PBE+D3(BJ) predicts that NbMoSe4 [Cm] has a mean atomic volume of 20.1 Å3/atom.

PBE+D3(BJ) gives a 2D sheet of Al2 S4 Zn1 (two layers, turned 180°, S over S) an electronic DOS in a window of about ±0.2 eV centered on the Fermi energy of 0.136 states/eV per atom and a binding energy per unit area between the two layers of 0.488 J m⁻².

DFT (PBE) gives LaGdGe2Sn2 [Pmm2] (2 + 2 superlattice) a formation energy of -0.52 eV atom⁻¹.

HSE06@PBE gives Cd1 Mg1 O4 Zn2 [P4/mmm, tetragonal] (1 + 1 superlattice) a calculated band gap of 1.66 eV.